{"formula": "BaSnO3(110) covered by FeNi3(110)", "xc": "r2SCAN+rVV10 with HSE06 band edges", "remark": "this method failed a lab check: a barrier's change between two metals on one substrate", "n-type SBH [eV]": -0.487, "p-type SBH [eV]": 3.07}
{"formula": "BaAu2O4(110) covered by Ti2AlC(0001)", "xc": "r2SCAN+rVV10 with HSE06 band edges", "remark": "this method failed a lab check: a barrier's change between two metals on one substrate", "n-type SBH [eV]": 1.28, "p-type SBH [eV]": 1.72}
{"formula": "BaBiO3(111) covered by Mo(110)", "xc": "r2SCAN+rVV10 with HSE06 band edges", "remark": "this method failed a lab check: a barrier's change between two metals on one substrate", "n-type SBH [eV]": -0.314, "p-type SBH [eV]": 0.902}
{"formula": "Sn(100) on MgWO4(−111) (wolframite structure)", "xc": "r2SCAN+rVV10 with HSE06 band edges", "n-type SBH [eV]": 0.475}
{"formula": "Lu on Ge(110)", "xc": "r2SCAN with HSE06 band edges", "n-type SBH [eV]": 0.452, "p-type SBH [eV]": 0.201}
{"formula": "LaAsTe(001) covered by Au(111)", "xc": "r2SCAN+rVV10 with HSE06 band edges", "remark": "this method failed a lab check: a barrier's change between two metals on one substrate", "n-type SBH [eV]": 0.198, "p-type SBH [eV]": 0.258}
{"formula": "La2SiO5(100)/Re(0001) interface", "xc": "r2SCAN+rVV10 with HSE06 band edges", "n-type SBH [eV]": 2.50}
{"formula": "Ca2SnO4(010) covered by SrPd2(111)", "xc": "r2SCAN+rVV10 with HSE06 band edges", "remark": "this method failed a lab check: a barrier's change between two metals on one substrate", "n-type SBH [eV]": 1.14, "p-type SBH [eV]": 3.34}
{"formula": "hexagonal MoTe2(0001) covered by MoSi2(001)", "xc": "r2SCAN+rVV10 with HSE06 band edges", "remark": "this method failed a lab check: a barrier's change between two metals on one substrate", "n-type SBH [eV]": 0.305, "p-type SBH [eV]": 0.903}
{"formula": "SrF2(110)/Au(001) interface", "xc": "r2SCAN+rVV10 with HSE06 band edges", "n-type SBH [eV]": 4.76}
{"formula": "BaZnOS(010) covered by TiN(100)", "xc": "r2SCAN+rVV10 with HSE06 band edges", "remark": "this method failed a lab check: a barrier's change between two metals on one substrate", "n-type SBH [eV]": 0.258, "p-type SBH [eV]": 3.12}
{"formula": "Ag(001) on Na2O(110) (antifluorite structure)", "xc": "r2SCAN+rVV10 with HSE06 band edges", "n-type SBH [eV]": 1.30}
{"formula": "YNiBi(110) covered by Ni2In3(01-11)", "xc": "r2SCAN+rVV10 with HSE06 band edges", "remark": "this method failed a lab check: a barrier's change between two metals on one substrate", "n-type SBH [eV]": 0.119, "p-type SBH [eV]": 0.0999}
{"formula": "P-6m2 WC(10-10) on Immm LiC(101), fit 3", "xc": "r2SCAN+rVV10 with HSE06 band edges", "remark": "this method failed a lab check: a barrier's change between two metals on one substrate", "n-type SBH [eV]": 3.54, "p-type SBH [eV]": 1.10}
{"formula": "GaAs(110) covered by Cr3Si(110)", "xc": "r2SCAN+rVV10 with HSE06 band edges", "remark": "this method failed a lab check: a barrier's change between two metals on one substrate", "n-type SBH [eV]": 0.678, "p-type SBH [eV]": 0.628}
{"formula": "Os(0001)/monolayer WSSe (S side down) contact", "xc": "r2SCAN+rVV10 with HSE06 band edges", "remark": "this method failed a lab check: a barrier's change between two contacts, against spectra", "n-type SBH [eV]": 0.568, "p-type SBH [eV]": 1.36}
{"formula": "Ag–BAs(110) interface", "xc": "r2SCAN with HSE06 band edges", "remark": "this method failed a lab check: a barrier's change between two contacts on one III–V crystal; this method failed a lab check: a barrier's change between two nitrides or other such compounds on Si or Ge", "n-type SBH [eV]": 1.42, "p-type SBH [eV]": 0.341}
{"formula": "InGaAs2(001) [zincblende (100)] covered by Ag(100), lattice match 3", "xc": "r2SCAN+rVV10 with HSE06 band edges", "remark": "this method failed a lab check: a barrier's change between two metals on one substrate", "n-type SBH [eV]": 0.292, "p-type SBH [eV]": 0.268}
{"formula": "Cmcm NiB(110) on P21/c Ca3WO6(10-1)", "xc": "r2SCAN+rVV10 with HSE06 band edges", "remark": "this method failed a lab check: a barrier's change between two metals on one substrate", "n-type SBH [eV]": 1.32, "p-type SBH [eV]": 3.30}
{"formula": "Fm-3m Ag(100) on Cmc21 Mg2PN3(100)", "xc": "r2SCAN+rVV10 with HSE06 band edges", "remark": "this method failed a lab check: a barrier's change between two metals on one substrate", "n-type SBH [eV]": 3.52, "p-type SBH [eV]": 1.63}
{"formula": "K–InAs(001) interface", "xc": "r2SCAN with HSE06 band edges", "remark": "this method failed a lab check: a barrier's change between two contacts on one III–V crystal; this method failed a lab check: a barrier's change between two nitrides or other such compounds on Si or Ge", "n-type SBH [eV]": -0.647, "p-type SBH [eV]": 0.896}
{"formula": "CuNbO3(110) covered by Au(100)", "xc": "r2SCAN+rVV10 with HSE06 band edges", "remark": "this method failed a lab check: a barrier's change between two metals on one substrate", "n-type SBH [eV]": 0.626, "p-type SBH [eV]": 1.62}
{"formula": "P6/mmm YSi2(11-20) on R3m InSe(0001)", "xc": "r2SCAN+rVV10 with HSE06 band edges", "remark": "this method failed a lab check: a barrier's change between two metals on one substrate", "n-type SBH [eV]": -0.434, "p-type SBH [eV]": 1.56}
{"formula": "Sr2GeSe4(010) covered by Cu(100)", "xc": "r2SCAN+rVV10 with HSE06 band edges", "remark": "this method failed a lab check: a barrier's change between two metals on one substrate", "n-type SBH [eV]": 0.643, "p-type SBH [eV]": 1.99}